RhRu3La2Ge4 (No. 115), neutral La on the Ru site (La(Ru)) (site 1 of 3), 30-site supercell by r²SCAN+SOC → density of states within about 0.4 eV of the Fermi level 0.500 states/eV per atom
La2Pt3NiIn2 (P3m1), (11-20) surface, 6.9 Å film by r2SCAN → density of states within about 0.2 eV of the Fermi level 0.541 states/eV per atom
Au2LaCa2 (No. 127), (101)-oriented surface, 7.6 Å thin film by HSE06 → density of states within about 0.2 eV of the Fermi level 0.621 states/eV per atom
SrAg2GaGe (I4mm), (100) surface, 4.5 Å film by PBEsol → surface energy 0.93 J/m2